PBE+D3(BJ) predicts that a 2D form of monoclinic Sn2VS2Se4 [C2/m] (2 layers thick) (remark: doubtful: the cells may differ in a second way, such as a distortion that only some of them made, so their differences needn't come from the stated change) has a D(E) averaged from about 0.2 eV below to about 0.2 eV above EF of 0.420 states/eV per atom, a spin polarization ratio near the Fermi energy of 61.27 % and a largest local magnetic moment (spin contribution) of 1.025 Bohr magnetons.

DFT (PBEsol) gives HfZr3N4 [R-3m] a lattice parameter a of 3.205 Å and a lattice parameter c of 31.51 Å.

DFT (r2SCAN) predicts that the (010) surface of SnGeSb2Te5 [Cm] (12.4 Å film) has an E_surf of 0.1 J m⁻².

DFT-LDA predicts that a neutral selenium vacancy in tetragonal potassium selenide [I4/mmm] (biaxially strained by +1.5% in the (001) plane, supercell of 24 atoms, potassium-rich) (remark: doubtful: it includes the strain energy of another functional's geometry) has a formation energy of 0.4 eV.

DFT (PBEsol) gives a neutral zinc-on-magnesium antisite defect in cubic MgZn3O4 (magnesium zinc oxide) [Pm-3m] (32 atoms per supercell) a mean radial displacement of the defect's first coordination shell (positive outward) of 0.018 Å and a maximum host-atom displacement of 0.018 Å.

DFT (PBEsol) predicts that the (010) surface of YTlBr4 [Cmmm] (5.2 Å film) has an electron affinity of 3.2 eV.

As measured, Ni2Al3 (P-3m1) has a = 4.036, c = 4.9 Å (Ni2Al3 type). DFT (PBE) gives delta-Ni2Al3 a lattice parameter a of 4.042 Å and a lattice parameter c of 4.906 Å.

DFT (PBEsol) predicts that a neutral titanium-on-vanadium antisite defect (site 1 of 2) in orthorhombic HfTiV2O8 (hafnium titanium vanadium oxide) [Cmm2] (24 atoms per supercell) has a D(E) averaged from about 0.4 eV below to about 0.4 eV above EF of 0.331 states/eV per atom, a spin polarization ratio near the Fermi energy of 88.45 %, a total spin magnetic moment of the cell of 2.998 Bohr magnetons and a largest local magnetic moment (spin contribution) of 1.045 Bohr magnetons.